Simulation summary

compound, theory, nearest-neighbour C_ads–Si_surf distance [Å], nearest-neighbour C_ads–Mo_surf distance [Å], intramolecular C–H bond length of the adsorbed species [Å], longest carbon-carbon bond length in the adsorbate [Å]
"CH₂CHCH surface species on an MoSi₂(112) slab (tetragonal, Si-terminated)", rev-vdW-DF2, 1.85, 2.44, 1.10, 1.50